Simulation summary

| crystal | symmetry | method | ΔH<sub>f</sub> [eV/atom] |
|---|---|---|---|
| CaZn2O3 | Immm | HSE06 | -1.90 |
| Mn<sub>2</sub>Fe<sub>3</sub>Ge | I4<sub>1</sub>/amd, #141 | r²SCAN | 0.00 |
| NbVInC | P63mc | PBEsol | -0.45 |
| BiSc3Te2 | R-3m | r²SCAN+rVV10 | -1.20 |